| crystal | space group | case | method | remark | result |
|---|---|---|---|---|---|
| Rh2Si(100) surface | Pnma | outer planes as cut: Rh/Rh/Rh/Si at depths of 0.0/0.3/1.0/1.3 Å, axes: 5.5 × 3.9 × 7.4 Å | optB88-vdW//rev-vdW-DF2 | not checked against measurements | surface energy per unit area (at mid-range chemical potentials) 2.5 J m⁻² |
| CH2NH adspecies on the Si termination of Mo3Si(110) | - | - | r2SCAN+rVV10//rev-vdW-DF2 | the same calculation in rev-vdW-DF2 missed its lab check on binding energies | harmonic Gibbs free energy of adsorption at 10 Pa and 200 °C -0.41 eV; harmonic Gibbs free energy of adsorption at 10 Pa and 300 °C -0.14 eV; harmonic Gibbs free energy of adsorption at 10 Pa and 400 °C 0.13 eV |
| zinc-blende carborundum | - | interstitial N, 3C polytype, charge 0, spin 1/2, about C2v symmetry | r2SCAN on HSE06 geometries | - | total net spin on carbon atoms 0.83 electrons; total net spin on nitrogen atoms 0.07 electrons; total net spin on silicon atoms 0.10 electrons |
| gas-phase EI fragmentation pathway CCl2BrI + e⁻ → CClBrI + Cl⁺ + 2e⁻ | - | - | B2GP-PLYP-D3(BJ)//ωB97X-D3(BJ) | this method's mean absolute error is over its lab check's limit | minimum energy thermochemically required for the reaction at 0 K 15.69 eV |
| B at the Σ7 (0001) twist grain boundary in hcp Ru | - | interstitial, 2.26 solute atoms per nm² | LAK + Landauer transport | the same calculation in r2SCAN missed its lab check on pure metals' clean boundaries; the solute changed the boundary's structure; may not be converged | change in specific resistance relative to the clean grain boundary -0.041 fΩ m²; area-normalized resistance 0.592 fΩ m²; electron reflection coefficient R (mean) 50.1 %; area-normalized Landauer conductance 0.8460 ×10¹⁵ S/m² |
| Hf(NEt2)4 adsorbed on TiN(111), with a full layer of O in the places of the next N, and H on one O in three | - | coverage 0.62 per nm², intact | r2SCAN+rVV10 | an idealized termination; at best metastable, as a reacted form is lower in r2SCAN+rVV10 | net QTAIM charge of the adsorbate 0.13 e; change in surface work function due to the adsorbate -0.36 eV |
| gas-phase dissociation MoMeF4⁻ → MoMeF3⁻ + F | - | - | ωB97M-V//ωB97X-D3(BJ) | not checked against measurements | ΔE_diss(0 K) 5.53 eV |
| Si4O5N2/Si(001) | - | Si atom (bonded to 1 F at 1.64 Å and 3 Si at 2.32 to 2.37 Å; bonded to the added F; 1.0 Å into the Si from the interface) at a Si dangling bond (backed by three Si, a centre of the Pb family) with added F (charge 0; 0.9 Å into the Si from the interface) in a stack | HSE06 ΔSCF | atoms' shifts narrowly missed their lab check; one small model of the interface; the frozen core made Si's shifts 12% too large in test molecules | ΔBE (Si 2p, same atom, with defect minus without) 1.10 eV |
| gas-phase formation of Mo(SiCl3)Cl4 and HCl from MoCl5 and SiHCl3 by silylation | - | - | transition-state theory with Eckart tunneling on r2SCAN-D4//ωB97X-D3(BJ) | not checked against measurements | log10 k at 100 °C (high-pressure limit, k in cm³ molecule⁻¹ s⁻¹) -29.7; log10 k at 200 °C (high-pressure limit, k in cm³ molecule⁻¹ s⁻¹) -26.8; log10 k at 300 °C (high-pressure limit, k in cm³ molecule⁻¹ s⁻¹) -24.8; log10 k at 400 °C (high-pressure limit, k in cm³ molecule⁻¹ s⁻¹) -23.4 |
| rearranged form of bare β-Si3N4(0001), after replacing 2 N by 3 O at 0.7 places per nm² | - | 1.50 nm² cell | r2SCAN+rVV10 | - | mean Bader charge before modification of surface Si bonded to 1 O of the added atoms 3.15 e; q_Si from Bader analysis, averaged over surface Si with 1 bonded added O, after modification 3.20 e; mean d(Si–N) of intact back bonds, pre-modification, surface Si receiving 1 added O 1.775 Å; final mean length of surviving Si–N back bonds at surface Si coordinated by 1 added O 1.747 Å |
| reaction Rh(acac)(CO)2(g) + 6 HCOOH(g) → Rh(s) + 13 CO(g) + 13/2 H2(g) + 3 H2O(g) | - | acac: acetylacetonate | ωB97M(2) with measured sublimation enthalpies | the same calculation in ωB97M-V missed its lab check | reaction enthalpy at 298 K 8.23 eV |
| NiCl2(10-14) slab with one more NiCl2 unit | - | reaction Ni* + 2 Cl* + PEt3(g) → NiCl2(PEt3)(g) at the added Ni atom (originally bonded to 4 Cl), 1.44 nm² cell | RPBE//r2SCAN+rVV10 | not checked against measurements; a structure isn't fully relaxed; another spin state is close in energy; its electronic state is in doubt | net reaction energy per atom removed -1.18 eV |
| amorphous indium-gallium oxide (3:1 In:Ga) | - | metal with a share of the trapped electrons at an O vacancy holding one H (charge -1; with two electrons trapped on metals) | LAK ΔSCF on r2SCAN geometries | not checked against measurements; a learned potential made the glass; most sites may ionize in a larger cell; most sites are probably less stable than at charge +1 | dispersion (1 s.d.) of gallium 2p core-level shifts among the 6 such sites occupied by gallium 0.29 eV |
| isolated neutral Na–Os atom pair | - | lowest electronic state found, positive if the Os end is positive | scalar-relativistic r2SCAN | - | dipole moment μ at an interatomic distance of 1.2 Å -3.39 D; dipole moment μ at an interatomic distance of 1.3 Å -3.49 D; dipole moment μ at an interatomic distance of 1.4 Å -3.41 D; dipole moment μ at an interatomic distance of 1.5 Å -3.48 D; dipole moment μ at an interatomic distance of 1.6 Å -3.67 D; dipole moment μ at an interatomic distance of 1.8 Å -4.31 D |
| clean GaP(110) | - | reaction Mg (adatom) + Ga (top layer) → Mg (top layer) + Ga (adatom) (an adatom's exchange into the top layer), 1.25 nm² cell | transition-state theory on RPBE//r2SCAN+rVV10 | not checked against measurements | base-10 logarithm of the barrier-crossing rate constant in s⁻¹ at 400 °C 6.0; base-10 logarithm of the barrier-crossing rate constant in s⁻¹ at 550 °C 7.4; base-10 logarithm of the barrier-crossing rate constant in s⁻¹ at 700 °C 8.3 |
| an isolated pair of neutral Li and Kr atoms | - | lowest electronic state found, classical scattering by the repulsive part of the potential, by centre-of-mass energy | scalar-relativistic MP2 | not checked against measurements | diffusion cross-section Q⁽¹⁾ at E = 100 eV 2.06 Å²; diffusion cross-section Q⁽¹⁾ at E = 300 eV 0.991 Å²; diffusion cross-section Q⁽¹⁾ at E = 1000 eV 0.395 Å²; diffusion cross-section Q⁽¹⁾ at E = 3000 eV 0.143 Å² |